DFT results

## Pt2Cd5 (121) [Ibam, #72], slab: large
r²SCAN results
r2SCAN-calculated hydrogen adsorption energy ΔE_H: -0.34 eV
r2SCAN Ead(CO): -1.10 eV
r2SCAN adsorption energy of H relative to that of CO: 0.76 eV

## Nb7Ir22Zn7 [C2/m], (001) surface
r²SCAN results
r2SCAN-calculated hydrogen adsorption energy ΔE_H: 0.14 eV

## Fe19As10 [P4], (001) surface, slab: large
r²SCAN results
r2SCAN-calculated hydrogen adsorption energy ΔE_H: 0.36 eV
r2SCAN-calculated sulfur adsorption energy ΔE_S: -0.22 eV
r²SCAN adsorption energy difference ΔE_H* − ΔE_S*: 0.58 eV

## NiPtO2 (01-12) [R-3m, #166], slab: large
r²SCAN results
r2SCAN-calculated hydrogen adsorption energy ΔE_H: -0.72 eV
r2SCAN-calculated sulfur adsorption energy ΔE_S: -0.28 eV
r²SCAN adsorption energy difference ΔE_H* − ΔE_S*: -0.43 eV

## TiGeSi (010) [Cmcm, #63], slab: large
r²SCAN results
r2SCAN-calculated hydrogen adsorption energy ΔE_H: -0.01 eV

## Y3Pd12Bi (001) [P4/mmm, #123]
r²SCAN results
r2SCAN-calculated hydrogen adsorption energy ΔE_H: -0.71 eV
r2SCAN Ead(CO): -2.04 eV
r2SCAN adsorption energy of H relative to that of CO: 1.33 eV

## Zr3Te4 [P63/m], (10-10) surface, slab: large
r²SCAN results
r2SCAN-calculated hydrogen adsorption energy ΔE_H: -1.37 eV

## CuZnTe2 [R3m, #160], slab: large
r²SCAN results
remark: −0.30 eV on another face
r2SCAN-calculated hydrogen adsorption energy ΔE_H: 0.19 eV

## Lu5Sc5Ir8Si20 (010) [Amm2, #38]
r²SCAN results
r2SCAN-calculated hydrogen adsorption energy ΔE_H: -0.70 eV
r2SCAN Ead(CO): -1.90 eV
r2SCAN adsorption energy of H relative to that of CO: 1.20 eV

## AgPdIn2Te4 [I-42m], (001) surface, slab: large
r²SCAN results
r2SCAN-calculated hydrogen adsorption energy ΔE_H: -0.18 eV
r2SCAN Ead(OOH): 3.58 eV
r2SCAN adsorption energy of H relative to that of OOH: -3.77 eV

## PtCd (001) [Pmma, #51]
r²SCAN results
r2SCAN-calculated hydrogen adsorption energy ΔE_H: -0.52 eV
r2SCAN-calculated sulfur adsorption energy ΔE_S: -1.06 eV
r²SCAN adsorption energy difference ΔE_H* − ΔE_S*: 0.54 eV

## RhIn2 (011) [Fddd, #70], slab: large
r²SCAN results
r2SCAN-calculated hydrogen adsorption energy ΔE_H: -0.42 eV
r2SCAN-calculated sulfur adsorption energy ΔE_S: -1.01 eV
r²SCAN adsorption energy difference ΔE_H* − ΔE_S*: 0.59 eV

## Ti2TaC3 [Immm, #71], slab: large
r²SCAN results
r2SCAN-calculated hydrogen adsorption energy ΔE_H: -0.17 eV

## ZrTi2N3 (10-12) [P-3m1, #164], slab: large
r²SCAN results
r2SCAN-calculated hydrogen adsorption energy ΔE_H: -0.35 eV

## Ta3Au (001) [P4mm, #99]
r²SCAN results
r2SCAN-calculated hydrogen adsorption energy ΔE_H: -0.15 eV

## Ti3NbC4 [I4/mmm]
r²SCAN results
r2SCAN-calculated hydrogen adsorption energy ΔE_H: -0.42 eV

## Ni4Ga3Si [R3, #146], slab: large
r²SCAN results
remark: −0.12 eV on another face
r2SCAN-calculated hydrogen adsorption energy ΔE_H: -0.56 eV

## famatinite-type Cu3AsSe4 (102)
r²SCAN results
r2SCAN-calculated hydrogen adsorption energy ΔE_H: -0.31 eV

## Cu5Si (001) [C2/m, #12], slab: large
r²SCAN results
r2SCAN-calculated hydrogen adsorption energy ΔE_H: 0.19 eV

## ZrBr3 (111) [Fddd, #70]
r²SCAN results
r2SCAN-calculated hydrogen adsorption energy ΔE_H: -0.17 eV

## NiIrAlGe2 (001) [P4mm, #99], slab: large
r²SCAN results
r2SCAN-calculated hydrogen adsorption energy ΔE_H: -0.21 eV

## MnFe4Co2Al (001) [Pmma, #51], slab: large
r²SCAN results
r2SCAN-calculated hydrogen adsorption energy ΔE_H: 0.00 eV
r2SCAN-calculated nitrogen adsorption energy ΔE_N: -1.08 eV
r²SCAN adsorption energy difference ΔE_H* − ΔE_N*: 1.08 eV

## Cu4NiGa3Te8 (102) [P-4, #81], slab: large
r²SCAN results
r2SCAN-calculated hydrogen adsorption energy ΔE_H: 0.14 eV
r2SCAN Ead(CO): -1.07 eV
r2SCAN adsorption energy of H relative to that of CO: 1.20 eV

## Ni15Zn12Al2As2 (010) [P2/m, #10]
r²SCAN results
r2SCAN-calculated hydrogen adsorption energy ΔE_H: -0.65 eV
r2SCAN Ead(CO): -1.73 eV
r2SCAN adsorption energy of H relative to that of CO: 1.08 eV